Q: What does r²SCAN+rVV10 give for BaPdBi (P6_3/mmc)?
A: The electrons per atom (filled shells, Ba 5p) is 6.0, the band centre from the Fermi level (filled shells, Ba 5p) is -13.31 eV, the electrons per atom (filled shells, Pd 4d) is 9.5, the band centre from the Fermi level (filled shells, Pd 4d) is -2.31 eV, the electrons per atom (filled shells, Bi 6s) is 1.8 and the band centre from the Fermi level (filled shells, Bi 6s) is -10.41 eV.

Q: What does r²SCAN give for CaY7 (Fm-3m)?
A: The mean Bader charge (Ca) is 1.07 e and the mean Bader charge (Y) is -0.07 e.

Task: estimate the r²SCAN result for Sc5AuIn4 (P4/mmm).
Answer: states at the Fermi level 0.65 per eV per atom

Q: What does r²SCAN give for Au10Al2Bi (Fmmm)?
A: The theoretical band gap with spin-orbit coupling is 0.00 eV.

Task: estimate the r²SCAN result for Ti3Nb3Pt2 (R32).
Answer: absorption of a small sphere in water (400 to 700 nm) 12 μm²/μm³ and absorption of a small sphere in water (700 to 1350 nm) 2.7 μm²/μm³

Task: estimate the r²SCAN result for TlBa2InO5 (Ima2).
Answer: mean Bader charge (Tl) 1.38 e, mean Bader charge (Ba) 1.57 e, mean Bader charge (In) 1.93 e and mean Bader charge (O) -1.29 e

Task: estimate the r²SCAN result for Sc3PdO (I4/mcm).
Answer: permittivity at 633 nm (ε1) 2.6 and permittivity at 633 nm (ε2) 13

Task: estimate the r²SCAN result for K2Bi(IO3)5 (Aem2).
Answer: electrons per atom (filled shells, I 5p) 2.2, band centre from the valence band top (filled shells, I 5p) -5.04 eV, electrons per atom (filled shells, O 2p) 5.0 and band centre from the valence band top (filled shells, O 2p) -2.32 eV